First-principles data

Ca2PtInGaAs3 in P-6m2 by r2SCAN with spin-orbit coupling => Fermi-surface-averaged spin splitting in r²SCAN 24 meV
Sr2PtInGaAs3 in P3m1 by r2SCAN with spin-orbit coupling => Fermi-surface-averaged spin splitting in r²SCAN 150 meV
Pt2InAs in P-6m2 by r2SCAN with spin-orbit coupling => Fermi-surface-averaged spin splitting in r²SCAN 176 meV
intermetallic Ti6PtPb in F4132 by r2SCAN with spin-orbit coupling => Fermi-surface-averaged spin splitting in r²SCAN 27 meV
Ba2PtIn2BiAs2 in P3m1 by r2SCAN with spin-orbit coupling => Fermi-surface-averaged spin splitting in r²SCAN 159 meV